Simulation summary

At the DFT (LDA) level, PtRh₂Zn (Cmmm) shows an electronic density of states near the Fermi level (within about 0.2 eV) of 0.925 states/eV per atom and an average Fermi velocity of 4.292 10⁵ m/s.
At the DFT-r2SCAN level, Ag4Zn2Si2Se3S5 (P1) shows a longest Ag–neighbour distance in the first coordination sphere of 2.758 Å.